At the harmonic transition-state theory on rev-vdW-DF2 level, c-[CCCHCH(O)CHCH]* + O* → c-[CCCCHCH(O)CH]* + OH* on Mo(110) (remark: this method missed its lab check on barriers) shows a log10 k$_{fwd}$ (s⁻¹ per site, unit coverages) at 200 °C of -7.9, a log10 k$_{fwd}$ (s⁻¹ per site, unit coverages) at 300 °C of -4.2, a log10 k$_{fwd}$ (s⁻¹ per site, unit coverages) at 400 °C of -1.6 and a log₁₀(k_−1/s⁻¹), reverse step, per site with θ = 1 for each reacting adsorbate, T = 300 °C of 7.3.